According to DFT-r2SCAN, Sc2Hf3C4N [R-3m] has a volume of 12 Å³/atom.